Relaxed structures from a DFT study of a vacancy of Ge next to interstitial H in GeO2 (P3121)

They can include metastable forms, forms that only their symmetry keeps from distorting, and reference structures, such as a clean host or a free molecule. Many lattices were held, and may come from another functional. Learned potentials proposed many of the starting structures, and made any amorphous part.

A supercell with the defect (41 Ge, 1 H and 84 O atoms, charge -3), relaxed in r2SCAN:
126
Lattice="-2.4936 4.3191 -11.3491 12.4682 -4.3191 0 -9.9746 -8.6383 0" pbc="T T T"
Ge -6.085 -1.992 -11.329
Ge -1.136 -1.917 -11.333
Ge -3.524 -6.486 -11.204
H -4.055 1.428 -11.134
O 7.551 0.595 -10.974
O -4.24 -4.821 -10.877
O -6.733 -0.438 -10.857
O -1.771 -0.38 -10.851
O 3.26 -0.418 -10.894
O 0.767 -4.699 -10.812
O -8.926 -4.65 -10.66
O 1.057 1.223 -10.09
O -3.924 1.359 -10.085
O 1.25 -7.323 -9.971
O -1.295 -3.002 -9.958
O 3.703 -3.029 -10.006
O -6.186 -3.009 -9.921
Ge 2.195 0.031 -9.57
Ge -2.866 0.112 -9.557
O -4.182 -7.051 -9.543
Ge -5.182 -4.396 -9.487
Ge -10.154 -4.317 -9.477
Ge 4.751 -4.321 -9.48
Ge -0.265 -4.315 -9.449
Ge 6.945 0.239 -9.381
O -3.786 -1.294 -8.985
O 1.207 -1.323 -9.011
O 6.145 -1.273 -8.978
O -1.301 -5.63 -8.938
O 3.721 -5.631 -8.941
O -1.29 3.087 -8.927
O -6.377 -5.471 -8.788
O 3.177 0.422 -8.155
O -1.848 -8.233 -8.057
O -4.16 -3.947 -8.104
O 0.733 -3.912 -8.057
O 5.743 -3.902 -8.093
O -1.861 0.457 -8.133
O -9.309 -3.884 -7.981
Ge -6.115 -6.706 -7.591
Ge -3.599 -2.365 -7.62
Ge 1.37 -2.342 -7.604
Ge 6.383 -2.342 -7.618
Ge -1.176 1.969 -7.6
Ge -1.175 -6.705 -7.549
Ge 3.86 -6.679 -7.538
O -1.941 -2.583 -7.075
O 3.037 -2.569 -7.124
O 8.018 -2.623 -7.076
O 0.47 1.676 -7.063
O 0.486 -6.911 -7.041
O -6.957 -2.601 -7.022
O -4.531 -7.047 -6.915
O 0.503 -10.338 -6.176
O -6.974 -6.122 -6.159
O -2.012 -6.032 -6.159
O 2.998 -5.958 -6.183
O -4.434 -1.725 -6.2
O 0.545 -1.672 -6.202
O 5.544 -1.697 -6.205
Ge -8.637 -6.302 -5.688
Ge 6.386 -6.254 -5.651
Ge 1.347 -6.222 -5.672
Ge 8.836 -1.995 -5.65
Ge -1.113 -1.92 -5.678
Ge 3.884 -1.942 -5.72
Ge -3.654 -6.294 -5.602
O 3.271 -9.043 -5.168
O 0.714 -4.682 -5.15
O 5.751 -4.708 -5.156
O -1.733 -0.375 -5.154
O 3.27 -0.399 -5.168
O -1.803 -9.098 -5.134
O -4.243 -4.722 -5.123
O 3.69 -3.073 -4.407
O -8.797 -7.376 -4.302
O 1.22 -7.313 -4.304
O 8.661 -3.087 -4.291
O -6.249 -3.002 -4.269
O -1.276 -2.984 -4.293
O -3.767 -7.349 -4.203
Ge 2.248 -8.638 -3.798
Ge 2.235 -0.033 -3.79
Ge -2.763 -8.702 -3.712
Ge 9.736 -4.364 -3.728
Ge -5.195 -4.283 -3.704
Ge -0.25 -4.275 -3.723
Ge 4.768 -4.284 -3.743
O 1.235 -9.971 -3.343
O -6.243 -5.626 -3.26
O -1.273 -5.621 -3.269
O 3.725 -5.62 -3.278
O 1.261 -1.397 -3.296
O -3.65 -1.424 -3.206
O 6.185 -1.344 -3.142
O -1.68 -8.261 -2.412
O -6.754 -8.242 -2.396
O 3.233 -8.226 -2.405
O 0.826 -3.965 -2.384
O 5.881 -3.978 -2.44
O 10.749 -3.872 -2.4
O -4.207 -3.945 -2.322
Ge 1.678 -2.49 -1.953
Ge 1.292 -10.935 -1.854
Ge -6.098 -6.701 -1.882
Ge -1.098 -6.703 -1.894
Ge 3.864 -6.676 -1.885
O 3.421 -2.81 -1.775
Ge -3.353 -2.462 -1.762
Ge 6.314 -2.421 -1.718
O 2.97 -11.188 -1.377
O -4.453 -6.982 -1.36
O 5.513 -6.969 -1.394
O 0.569 -6.899 -1.407
O -1.783 -2.783 -1.232
O 7.962 -2.715 -1.237
O 0.401 -10.026 -0.67
O -1.942 -6.065 -0.502
O 8.067 -6.074 -0.502
O -6.958 -6.012 -0.517
O 3.025 -6.021 -0.49
O 1.672 -1.784 -0.359
O 5.385 -1.785 -0.396
Ge 3.576 -1.954 -0.13
Ge 3.853 -10.579 -0.002
Ge 6.416 -6.281 -0.049
